Simulation summary

## Co2Nd5O12 (P1)
r2SCAN+U shifted to the HSE06 gap results
remark: 4f levels left out
computed onset above band gap: 0.01 eV
onset of direct absorption at 10 per μm: 2.03 eV
direct absorption at 589 nm: 17 per μm
efficiency of an ideal solar cell 0.5 μm thick by direct absorption: 24.9 %

## PbAgAsS3 (P21/c)
r2SCAN shifted to the HSE06 gap results
computed onset above band gap: 0.22 eV
onset of direct absorption at 10 per μm: 2.65 eV
direct absorption at 589 nm: 0.24 per μm
efficiency of an ideal solar cell 0.5 μm thick by direct absorption: 16.8 %

## RhFeCuO4 (C2221)
r2SCAN+U shifted to the HSE06 gap results
computed onset above band gap: 0.22 eV
onset of direct absorption at 10 per μm: 2.19 eV
direct absorption at 589 nm: 0.00 per μm
efficiency of an ideal solar cell 0.5 μm thick by direct absorption: 17.9 %

## K2Ce2MnSe6 (C2/m)
r2SCAN+rVV10 shifted to the HSE06 gap results
computed onset above band gap: 0.03 eV
onset of direct absorption at 10 per μm: 1.53 eV
direct absorption at 589 nm: 7.4 per μm
efficiency of an ideal solar cell 0.5 μm thick by direct absorption: 31.7 %

## UInBr6 (R-3)
r2SCAN+U shifted to the HSE06 gap results
computed onset above band gap: 0.11 eV
onset of direct absorption at 10 per μm: 1.88 eV
direct absorption at 589 nm: 42 per μm
efficiency of an ideal solar cell 0.5 μm thick by direct absorption: 21.7 %

## Pu2LaN4 (Cmc21)
r2SCAN shifted to the HSE06 gap results
computed onset above band gap: 0.18 eV
onset of direct absorption at 10 per μm: 1.47 eV
direct absorption at 589 nm: 26 per μm
efficiency of an ideal solar cell 0.5 μm thick by direct absorption: 26.3 %

## Bi2LaBaSe6 (P21/c)
r2SCAN shifted to the HSE06 gap + SOC results
computed onset above band gap: 0.53 eV
onset of direct absorption at 10 per μm: 1.63 eV
direct absorption at 589 nm: 33 per μm
efficiency of an ideal solar cell 0.5 μm thick by direct absorption: 12.3 %

## HoLa2K3Te6 (C2/m)
r2SCAN+rVV10 shifted to the HSE06 gap results
remark: 4f levels left out
computed onset above band gap: 0.66 eV
onset of direct absorption at 10 per μm: 2.90 eV
direct absorption at 589 nm: 0.00 per μm
efficiency of an ideal solar cell 0.5 μm thick by direct absorption: 5.8 %

## AgBi3O6 (P2/m)
r2SCAN shifted to the HSE06 gap results
computed onset above band gap: 0.15 eV
onset of direct absorption at 10 per μm: 1.77 eV
direct absorption at 589 nm: 11 per μm
efficiency of an ideal solar cell 0.5 μm thick by direct absorption: 26.4 %

## Au3Rb2Fr (P4/mmm)
r2SCAN shifted to the HSE06 gap + SOC results
computed onset above band gap: 1.13 eV
onset of direct absorption at 10 per μm: 2.16 eV
direct absorption at 589 nm: 8.2 per μm
efficiency of an ideal solar cell 0.5 μm thick by direct absorption: 5.5 %

## CdCaSbI (R-3m)
r2SCAN+rVV10 shifted to the HSE06 gap results
computed onset above band gap: 0.53 eV
onset of direct absorption at 10 per μm: 2.55 eV
direct absorption at 589 nm: 4.9 per μm
efficiency of an ideal solar cell 0.5 μm thick by direct absorption: 16.8 %

## Mo2O13P3 (P-1)
r2SCAN+U shifted to the HSE06 gap results
computed onset above band gap: 1.26 eV
onset of direct absorption at 10 per μm: 3.17 eV
direct absorption at 589 nm: 0.00 per μm
efficiency of an ideal solar cell 0.5 μm thick by direct absorption: 11.4 %

## AuSc2NpO8 (C2/m)
r2SCAN shifted to the HSE06 gap results
computed onset above band gap: 0.42 eV
onset of direct absorption at 10 per μm: 3.57 eV
direct absorption at 589 nm: 0.00 per μm
efficiency of an ideal solar cell 0.5 μm thick by direct absorption: 6.4 %

## RhPtSr2O6 (C2/m)
r2SCAN shifted to the HSE06 gap results
computed onset above band gap: 0.11 eV
onset of direct absorption at 10 per μm: 1.87 eV
direct absorption at 589 nm: 40 per μm
efficiency of an ideal solar cell 0.5 μm thick by direct absorption: 30.3 %

## BiSn2Rb2Sb (P3m1)
r2SCAN+rVV10 shifted to the HSE06 gap results
computed onset above band gap: 0.09 eV
onset of direct absorption at 10 per μm: 1.67 eV
direct absorption at 589 nm: 31 per μm
efficiency of an ideal solar cell 0.5 μm thick by direct absorption: 6.6 %

## Ti2Sr5N6 (C2/c)
r2SCAN shifted to the HSE06 gap results
computed onset above band gap: 0.32 eV
onset of direct absorption at 10 per μm: 3.44 eV
direct absorption at 589 nm: 0.00 per μm
efficiency of an ideal solar cell 0.5 μm thick by direct absorption: 5.0 %

## V2PaCeO8 (C2)
r2SCAN+U shifted to the HSE06 gap results
computed onset above band gap: 0.05 eV
onset of direct absorption at 10 per μm: 1.58 eV
direct absorption at 589 nm: 14 per μm
efficiency of an ideal solar cell 0.5 μm thick by direct absorption: 30.4 %

## Cu4GeP10 (R3m)
r2SCAN shifted to the HSE06 gap results
computed onset above band gap: 1.07 eV
onset of direct absorption at 10 per μm: 2.14 eV
direct absorption at 589 nm: 7.7 per μm
efficiency of an ideal solar cell 0.5 μm thick by direct absorption: 7.8 %

## CeNa2I6 (R-3)
r2SCAN+rVV10 shifted to the HSE06 gap results
computed onset above band gap: 0.36 eV
onset of direct absorption at 10 per μm: 2.36 eV
direct absorption at 589 nm: 0.018 per μm
efficiency of an ideal solar cell 0.5 μm thick by direct absorption: 14.5 %

## LiCuGeS3 (P21/m)
r2SCAN+rVV10 shifted to the HSE06 gap results
computed onset above band gap: 0.01 eV
onset of direct absorption at 10 per μm: 3.15 eV
direct absorption at 589 nm: 4.2 per μm
efficiency of an ideal solar cell 0.5 μm thick by direct absorption: 27.2 %

## Al2P2Se6 (R3)
r2SCAN+rVV10 shifted to the HSE06 gap results
computed onset above band gap: 0.58 eV
onset of direct absorption at 10 per μm: 2.25 eV
direct absorption at 589 nm: 5.7 per μm
efficiency of an ideal solar cell 0.5 μm thick by direct absorption: 16.6 %

## Rb2PtNp3O12 (R-3m)
r2SCAN shifted to the HSE06 gap results
computed onset above band gap: 0.40 eV
onset of direct absorption at 10 per μm: 3.58 eV
direct absorption at 589 nm: 0.00 per μm
efficiency of an ideal solar cell 0.5 μm thick by direct absorption: 4.6 %

## NaRuC2O6 (R-3)
r2SCAN shifted to the HSE06 gap results
computed onset above band gap: 0.09 eV
onset of direct absorption at 10 per μm: 2.67 eV
direct absorption at 589 nm: 0.00 per μm
efficiency of an ideal solar cell 0.5 μm thick by direct absorption: 8.9 %

## SnCd2GeP4 (I-4)
r2SCAN shifted to the HSE06 gap results
computed onset above band gap: 0.15 eV
onset of direct absorption at 10 per μm: 2.40 eV
direct absorption at 589 nm: 5.2 per μm
efficiency of an ideal solar cell 0.5 μm thick by direct absorption: 28.6 %

## TaNSe (R-3m)
r2SCAN+rVV10 shifted to the HSE06 gap results
computed onset above band gap: 0.67 eV
onset of direct absorption at 10 per μm: 1.52 eV
direct absorption at 589 nm: 15 per μm
efficiency of an ideal solar cell 0.5 μm thick by direct absorption: 11.8 %

## ordered Sr0.5Ca1.5Si (Pmc21)
r2SCAN shifted to the HSE06 gap results
computed onset above band gap: 0.14 eV
onset of direct absorption at 10 per μm: 1.69 eV
direct absorption at 589 nm: 50 per μm
efficiency of an ideal solar cell 0.5 μm thick by direct absorption: 23.9 %

## KBSe4 (C2/c)
r2SCAN+rVV10 shifted to the HSE06 gap results
computed onset above band gap: 0.08 eV
onset of direct absorption at 10 per μm: 2.66 eV
direct absorption at 589 nm: 0.00 per μm
efficiency of an ideal solar cell 0.5 μm thick by direct absorption: 16.4 %

## CrZnCs2S4 (Fddd)
r2SCAN+rVV10 shifted to the HSE06 gap results
computed onset above band gap: 0.03 eV
onset of direct absorption at 10 per μm: 2.65 eV
direct absorption at 589 nm: 0.00 per μm
efficiency of an ideal solar cell 0.5 μm thick by direct absorption: 12.8 %

## NbPdCa2O6 (P21/m)
r2SCAN shifted to the HSE06 gap results
computed onset above band gap: 0.28 eV
onset of direct absorption at 10 per μm: 2.16 eV
direct absorption at 589 nm: 5.1 per μm
efficiency of an ideal solar cell 0.5 μm thick by direct absorption: 21.6 %

## SnBaO2 (P21/c)
r2SCAN shifted to the HSE06 gap results
computed onset above band gap: 0.05 eV
onset of direct absorption at 10 per μm: 3.03 eV
direct absorption at 589 nm: 0.00 per μm
efficiency of an ideal solar cell 0.5 μm thick by direct absorption: 16.5 %

## SnCrKS4 (Pm)
r2SCAN shifted to the HSE06 gap results
computed onset above band gap: 0.61 eV
onset of direct absorption at 10 per μm: 3.06 eV
direct absorption at 589 nm: 0.00 per μm
efficiency of an ideal solar cell 0.5 μm thick by direct absorption: 7.9 %

## MnNaCl4 (C2/c)
r2SCAN+U+rVV10 shifted to the HSE06 gap results
computed onset above band gap: 0.09 eV
onset of direct absorption at 10 per μm: 2.73 eV
direct absorption at 589 nm: 0.00 per μm
efficiency of an ideal solar cell 0.5 μm thick by direct absorption: 10.4 %